Within r2SCAN+rVV10, antipolar Pbca-ZrO₂ with 18.8% of the host cations replaced by holmium and 4.69% of the oxygen sites left vacant to compensate (stress-free, Zr₂₆Ho₆O₆₁ SQS supercell, one configuration) (remark: the antipolar phase is strongly distorted; a more distorted form of the stress-free antipolar phase is lower) is found to have a Ho effective coordination number of 6.8, an average bond distance of Ho to its bonded neighbors of 2.298 Å, a Zr effective coordination number of 6.6, an average bond distance of Zr to its bonded neighbors of 2.142 Å, an O effective coordination number of 3.4 and an average bond distance of O to its bonded neighbors of 2.163 Å.